Calculated properties

Within MACE-MPA-0 (machine-learned potential), the lithium lanthanum indium oxide Li2LaInO4 (I-42m) is found to have an E_form of -2.37 eV/atom. Ba2N2F (C2/c) was studied in HSE06 hybrid DFT, where its E_form equals -1.51 eV/atom. Al2GaAs3 (R3) was studied in MACE-MPA-0 (machine-learned potential), where its E_form equals -0.44 eV/atom. Ca3Na3P2Sb (P-62m) was studied in HSE06 hybrid DFT (remark: doubtful: it includes the strain energy of another functional's geometry), where its E_form equals -0.83 eV/atom. Within r2SCAN+rVV10, Ge3O4 (P2_1/c) is found to have an E_form of -1.55 eV/atom. Within HSE06 hybrid DFT, W6PbGe2P3 (Cmm2) is found to have an E_form of 0.13 eV/atom. Within DFT-LDA, the gold gallium selenide AuGaSe2 (I-42d) is found to have an E_form of -0.28 eV/atom. Within r2SCAN meta-GGA, ordered WNbGe1.5Si2.5 (P4mm) is found to have an E_form of -0.23 eV/atom. Within DFT (PBEsol), VSiC2 (R3m) is found to have an E_form of 0.08 eV/atom. Within DFT-LDA, YZn2Al2 intermetallic (I4/mmm) (remark: doubtful: it includes the strain energy of another functional's geometry) is found to have an E_form of -0.45 eV/atom. Ba2SrS3 (P-3m1) was studied in DFT (PBEsol), where its E_form equals -2.17 eV/atom. Within r2SCAN meta-GGA, Ti4CuAg (P4/mmm) is found to have an E_form of -0.09 eV/atom. HfCdGa2 intermetallic (P4/mmm) was studied in MS2 (remark: doubtful: it includes the strain energy of another functional's geometry), where its E_form equals -0.34 eV/atom. Within RPA@r2SCAN, NaF2H (P63/mmc) is found to have an E_form of -2.35 eV/atom. As measured, NaF2H (R-3m) has a formation enthalpy of -915.1 kJ/mol (298 K). lanthanum scandium oxide (P2_1/m) was studied in r2SCAN meta-GGA, where its E_form equals -3.78 eV/atom. ordered ZnS0.25Te0.75 (Cm) was studied in PET-OMat-S (machine-learned potential), where its E_form equals -0.52 eV/atom. SrRuZn (P-6m2) was studied in r2SCAN meta-GGA, where its E_form equals 0.20 eV/atom. Within HSE06 hybrid DFT, ilmenite-type magnesium metagermanate is found to have an E_form of -2.20 eV/atom. As measured, MgGeO3 (phase not stated) has a formation enthalpy of -1208.3 kJ/mol, or -2.5046 eV/atom (298 K). SrLiO2 (P4/mmm) was studied in MACE-MPA-0 (machine-learned potential), where its E_form equals -2.04 eV/atom. the chromium tin sulfide CrSnS2 (R-3m) was studied in HSE06 hybrid DFT (remark: not the ground state), where its E_form equals -0.72 eV/atom. CaNiCu2 intermetallic (R3m) was studied in AM05, where its E_form equals -0.03 eV/atom. Within r2SCAN+SOC, SrPtGa3 (I4mm) is found to have an E_form of -0.73 eV/atom. Within r2SCAN meta-GGA, MgZn2CdTeSSe2 (Pm) is found to have an E_form of -0.89 eV/atom. Ba2Cd3Ag (R-3m) was studied in HSE06 hybrid DFT (remark: doubtful: it includes the strain energy of another functional's geometry), where its E_form equals -0.25 eV/atom. Ag3Tl3Te5Se (Cm) was studied in r2SCAN+SOC (remark: doubtful: it includes the strain energy of another functional's geometry), where its E_form equals -0.12 eV/atom. Within r2SCAN meta-GGA, the indium gold antimonide InAuSb2 (Pmm2) (remark: doubtful: the cells may differ in a second way, such as a distortion that only some of them made, so their differences needn't come from the stated change) is found to have an E_form of 0.02 eV/atom. Within HSE06 hybrid DFT, AgPtPd2 intermetallic (P4/mmm) (remark: doubtful: it includes the strain energy of another functional's geometry) is found to have an E_form of -0.05 eV/atom. LaHg3Al (I4mm) was studied in r2SCAN+SOC, where its E_form equals -0.49 eV/atom. Within SCAN+rVV10, VB (I41/amd) is found to have an E_form of -0.88 eV/atom. In the lab, VB (Cmcm) shows a formation enthalpy of -138.49 kJ/mol (298 K). TaNi intermetallic (P4/nmm) was studied in PET-OMat-S (machine-learned potential), where its E_form equals -0.24 eV/atom. HfMnPdRh intermetallic (F-43m) was studied in OFR2, where its E_form equals -0.56 eV/atom. the zirconium magnesium silicide ZrMgSi (P-6m2) was studied in r2SCAN meta-GGA, where its E_form equals -0.26 eV/atom.